Simulation summary

DFT-PBEsol gives Cs2Cu2Cl3Br3 (space group No. 8) (uniaxially strained by -0.8% along [010]) a first-shell Cl bond distance (max.) of 2.511 Å. DFT-r2SCAN predicts that BaSrF2Cl2 (space group Imma) has a first-shell Cl bond distance (max.) of 3.670 Å. PBE+D3(BJ) predicts that AlCl3 (space group C2/m) (-0.5% uniaxial strain along [010]) has a first-shell Cl bond distance (max.) of 2.331 Å and an average lateral strain of 0.095 %. DFT-PBE gives Sc2PBr2Cl (space group No. 47) (under biaxial strain of -2% in the (010) plane) a first-shell Cl bond distance (max.) of 2.538 Å and a strain component in the direction normal to (010) of 0.558 %. DFT-PBEsol predicts that La3Ga2Al2Cl (space group No. 8) (uniaxially strained by +0.8% along [010]) has a first-shell Cl bond distance (max.) of 3.100 Å and an average lateral strain of -0.181 %. PBE+D3(BJ) gives ZrCl4 (space group No. 13) (under biaxial strain of +1.5% in the (010) plane) a first-shell Cl bond distance (max.) of 2.675 Å and a strain component in the direction normal to (010) of -1.035 %. r²SCAN+D3(BJ) gives H3TeCCl3 (space group P21/c) (-2% uniaxial strain along [010]) a first-shell Cl bond distance (max.) of 2.985 Å and an average lateral strain of 0.634 %. DFT-PBEsol predicts that perite PbBiO2Cl has a first-shell Cl bond distance (max.) of 3.668 Å. DFT-PBEsol gives FeAsCl (space group No. 31) (under an applied pressure of 7.5 GPa) a first-shell Cl bond distance (max.) of 2.343 Å and a ΔV/V0 of -6.451 %. DFT-PBE predicts that orthorhombic CaCl2 (space group No. 58) has a first-shell Cl bond distance (max.) of 2.773 Å.